Simulation summary

MgZnSe2 (P-4m2), interstitial Mg
functional: r²SCAN+rVV10 with HSE06 band edges
remark: further charges may be stable
FWHM at 300 K of the luminescence from hole capture by a centre of charge 0: 0.39 eV

Sn2O3 (R-3), S on O's site
functional: r²SCAN+rVV10 with HSE06 band edges
FWHM at 300 K of the luminescence from hole capture by a centre of charge -2: 0.57 eV

YScO3 (Ibca, orthorhombic), Sc interstitial (Sc_i)
functional: r²SCAN with HSE06 band edges
FWHM at 300 K of the luminescence from hole capture by a centre of charge +2: 0.58 eV

Ga2TeSe2 (I4_1md, tetragonal), Se-site N (NSe)
functional: r²SCAN+rVV10 with HSE06 band edges
remark: further charges may be stable
emission FWHM at 300 K for electron capture in charge state 0: 0.40 eV

AlN (F-43m, cubic), Al-site vanadium
functional: r²SCAN with HSE06 band edges
emission FWHM at 300 K for electron capture in charge state +2: 0.65 eV

LiSi2N3 (Cmc21), N on Si's site
functional: r²SCAN with HSE06 band edges
FWHM at 300 K of the luminescence from hole capture by a centre of charge -2: 0.75 eV

hexagonal RbMgF3, F vacancy (VF), Wyckoff position 6h (0.52, 0.04, 0.25)
functional: r²SCAN with HSE06 band edges
remark: further charges may be stable
FWHM at 300 K of the luminescence from hole capture by a centre of charge 0: 0.78 eV

chalcopyrite CuBSe2, Se vacancy (VSe)
functional: r²SCAN with HSE06 band edges
remark: further charges may be stable
emission FWHM at 300 K for electron capture in charge state 0: 0.25 eV